- [TiO(C9H7NO)(H2O)4]²⁺ in aqueous solution, distorted octahedral, singlet, ligand bound by 1 phenolic O, protonated at ring N; ligand, in any protonation state: 8-hydroxyquinolinate: B3LYP-D4/C-PCM with no outer waters bond length from Ti to the ligand's phenolic O 1.853 Å, bond length from Ti to oxo 1.635 Å, shortest bond length from Ti to water 2.111 Å, longest bond length from Ti to water 2.503 Å